The reaction Si-H* + Hf(NEtMe)4 → Si-NEtMe* + HfH(NEtMe)3 (Hf(NEtMe)4 = tetrakis(ethylmethylamido)hafnium) on Si(100)-(2×1):H with one H per dimer atom (1.18 nm² surface unit cell) was studied in optB88-vdW//r2SCAN+rVV10 (remark: r2SCAN+rVV10 missed its lab check on barriers; a higher saddle may lie on the way; an unconfirmed saddle; crowded by its periodic images), where its energy barrier with respect to the adsorbed state equals 0.99 eV and its E<sub>TS</sub> relative to the separated reactants equals -0.08 eV. A vacancy of N in Si2N2O (Cmc21) (charge +2, spin 1/2, about C1 symmetry, nucleus: N with 3 Si at 1.69 to 1.74 Å, 1.69 Å from the atom with the most spin) was studied in PBEsol on HSE06 geometries (remark: this charge is never the stable one), where its ¹⁴N Fermi contact hyperfine constant equals 10.6 MHz, its nitrogen-14 anisotropic hyperfine parameter (A∥ − a)/2 equals 2.96 MHz, its C<sub>Q</sub>(¹⁴N) equals -2.05 MHz and its net unpaired spin inside the atomic Voronoi polyhedron equals 0.057 electrons. an O-O dimer formed by self-trapped holes (peroxide, defect charge +2) in an amorphous oxide with cation ratio In:Ga:Zn = 4:1:1 (within a few angstroms of one oxygen site at the valence band top, originally bonded to zinc at 1.92 and 1.92 Å and indium at 2.04 Å, Fermi level at the conduction band bottom, relative to the film without the defect) was studied in hybrid DFT (HSE06) (remark: a learned potential made the glass; not checked against measurements, and a related check on crystals missed; one site in one model), where its defect formation energy E^f[X^q] for q = +2 equals 2.53 eV. Within HSE06 on r2SCAN geometries, the stacking fault (3,3) on (0001) in SiC (P63mc) (4H polytype, Zhdanov numbers counted towards the Si face) (remark: not checked against measurements) is found to have a fault energy per unit area of 1.7 mJ/m². a fully strained (unrelaxed in-plane) epitaxial Ta layer on Mo(100) (3 ML) was studied in r2SCAN+rVV10 (remark: the slab's magnetism may be an artefact), where its electron work function equals 4.33 eV, its shortest bond from the contact layer to a substrate Mo atom equals 2.78 Å, its first-layer Bader charge per atom equals 0.35 e, its abs(μ<sub>spin</sub>) per atom (Hirshfeld, top layer) equals 0.00 Bohr magnetons and its first moment of the top layer's d-projected DOS relative to E<sub>F</sub> equals 0.78 eV. the product complex of the gas-phase abstraction MoH2Cp2 + H → MoHCp2 + H2 (in the doublet electronic state) was studied in ωB97M-V//ωB97X-D3(BJ) (remark: not checked against measurements), where its H − H(separated reactants) at 298 K equals -155.6 kJ mol⁻¹. interstitial F at the WSi<sub>2</sub>(110)/TaN(0001) coincidence interface (tetragonal WSi<sub>2</sub>, Ta-terminated WC-type TaN) (Γ = 1/0.71 atoms/nm², 4:9 interface supercell, twisted by 0.2°, TaN lattice strained 3.1% and 2.3%) was studied in DFT (r2SCAN) (remark: this method missed its lab check; an idealized interface, with no sites tried inside the TaN; the host has moments that may be an artifact; the conductor would break within itself first), where its Δ(2γ_int) per solute atom in the Rice-Wang model, solute on the TaN fracture surface (negative = embrittling) equals -3.67 eV and its solute-induced change in the work of separation per unit area, with the solute left on the TaN fracture surface equals -0.83 J/m^2. Within ωB97M-V//ωB97X-D3(BJ), gaseous WMe4 (name: tetramethyltungsten) is found to have a W(5d) character of the hole left by vertical ionisation of 86 %, a H(1s) character of the hole left by vertical ionisation of 11 % and a r<sub>rms</sub> of the orbital vacated on vertical ionisation of 1.5 Å. the third transition state in the aqueous cleavage of the Si-Si bond of SiH2(OH)-SiH2OH (a cluster model of silicon) by HF2⁻ (3 further explicit waters, etchant at 1 mol/L, associative path; at this point: 2 H transfers) was studied in ωB97M-V/SMD//B3LYP-D4, where its IAO net charge q(Si) of the central atom equals 1.42 e and its intrinsic atomic orbital (IAO) charge of the departing silicon equals 0.34 e. gaseous SeH(OiPr)⁺ (doublet, cation of: hydrido(isopropoxo)selenium) was studied in ωB97X-D3(BJ) (remark: the ion is at best metastable), where its Hirshfeld charge on Se equals 0.58 e, its Hirshfeld partial charge on the terminal hydrogen bound to the central selenium equals 0.12 e, its Hirshfeld charge q(OiPr) equals 0.30 e, its Hirshfeld spin density on Se equals 0.65, its Hirshfeld spin density on the terminal H of the central Se atom equals 0.01 and its OiPr spin population (Hirshfeld) equals 0.34. Within DFT (r2SCAN), an O atom (bonded to 1 In and 3 Zn; 2.68 Å from the defect) at an O vacancy (charge +2; the missing O was bonded to 1 In and 3 Zn; nearest metals Zn at 2.0 Å, In at 2.2 Å, Zn at 2.4 Å, Zn at 2.7 Å and Zn at 3.3 Å) in amorphous InGaZnO<sub>4</sub> (remark: not checked against measurements; a learned potential made the glass; includes a lasting rearrangement of the glass; without the cell's charged background, about 0.2 eV higher per unit of positive charge; with the core hole its sign may differ) is found to have an initial-state O 1s binding energy relative to the average for oxygen in the defect-free film of 0.07 eV and a defect-induced initial-state shift in the O 1s binding energy of the same atom of 0.31 eV. Within PBEsol on r2SCAN geometries, Ti diffusion via vacancies in trigonal tantalum nitride (Ta<sub>2</sub>N) (P-31m, No. 162) (Ta sublattice, paired with V_Ta, rich limits at the elemental references or the onset of spontaneous vacancy formation, other compounds not considered) (remark: the same calculation in r2SCAN missed its lab check; diffusion in real samples may be far faster) is found to have an activation energy for diffusion including vacancy formation in the tantalum-rich limit of 6.33 eV and an activation energy for diffusion including vacancy formation in the nitrogen-rich limit of 4.74 eV. an isolated pair of neutral As and Mo atoms (lowest electronic state found, positive if the Mo end is positive) was studied in scalar-relativistic r2SCAN, where its dipole moment at a separation of 0.3 Å equals -3.52 D, its dipole moment at a separation of 0.35 Å equals 1.12 D, its dipole moment at a separation of 0.4 Å equals 0.93 D, its dipole moment at a separation of 0.45 Å equals -0.60 D, its dipole moment at a separation of 0.5 Å equals -0.47 D and its dipole moment at a separation of 0.6 Å equals -0.67 D. Within r2SCAN with HSE06 band edges, W on the Nb site (W<sub>Nb</sub>) in trigonal LiNbO<sub>3</sub> (remark: spin-orbit coupling matters here, and is left out; less sure for a partly filled d or f shell; the host's gap is unsure) is found to have a (+/0) donor level above the valence band of 4.23 eV and a donor ionization energy (+/0) of 0.80 eV. ZrO<sub>2</sub>:(Sc,Nb) in the polar Pca2₁ phase, on 6.25% and 6.25% of cation sites respectively (fully relaxed, single Zr<sub>28</sub>Sc<sub>2</sub>Nb<sub>2</sub>O<sub>64</sub> SQS) was studied in hybrid DFT (HSE06) (remark: not checked against measurements), where its ⟨ε<sub>∞</sub>⟩ equals 4.74. Hafnium replacing silver at the intrinsic stacking fault on the (111) plane in cubic Ag (Fm-3m, No. 225) was studied in r2SCAN (VASP), where its hafnium Bader net charge at the nearest site to the fault plane equals 1.6 e, its minimum Hf–Ag separation for the site nearest the fault plane equals 2.909 Å, its off-center displacement of Hf at the site closest to the fault plane equals 0.00 Å, its Q<sub>Bader</sub>(Hf), far from the fault equals 1.6 e, its d<sub>min</sub>(Hf–Ag) far from the fault equals 2.911 Å and its Hf off-site displacement (far from the fault plane) equals 0.00 Å.